First-principles data

Formula	System	Theory	Remark	Log10 of the rate of crossing the barrier in s⁻¹ (from the gas at 1 Torr, per free site, 150 °C)	Log10 of the rate of crossing the barrier in s⁻¹ (from the gas at 1 Torr, per free site, 250 °C)	Log10 of the rate of crossing the barrier in s⁻¹ (from the gas at 1 Torr, per free site, 350 °C)	Log10 of the rate constant of crossing the barrier in s⁻¹ (from the adsorbed state, 150 °C)	Log10 of the rate constant of crossing the barrier in s⁻¹ (from the adsorbed state, 250 °C)	Log10 of the rate constant of crossing the barrier in s⁻¹ (from the adsorbed state, 350 °C)
α-cristobalite SiO2(101) with 4.9 F atoms per nm²	ligand transfer F* + GeCl4 → Cl* + GeFCl3, which hands Cl to a top Si atom (originally bonded to 3 O and 1 F), surface area of 1.63 nm² per cell	transition-state theory on HSE06-D3(BJ)//r2SCAN+rVV10	r2SCAN+rVV10 missed its lab check on barriers	-20.6	-16.5	-13.7	-14.0	-9.1	-5.8